First-principles data

Compound & Theory & Net magnetic moment [μB/atom] \\
\hline
LN-type ZnTiO$_{3}$ & HSE06 hybrid DFT & 0.0 \\